DFT results

r²SCAN+rVV10 run on initially unpassivated palladium (111) surface with bromine adsorbed to an areal density of 1.3 atoms/nm², simulation cell with a 0.79 nm² cross-section parallel to the surface (remark: from a provisional projection; its electronic state is in doubt; r2SCAN+rVV10's magnetism here may be an artefact) finished: mean ICOHP of the intact Pd–Pd back bonds before modification, for surface Pd bonded to 1 Br of the added atoms = -0.91 eV, mean ICOHP of the intact Pd–Pd back bonds after modification, for surface Pd bonded to 1 added Br = -0.84 eV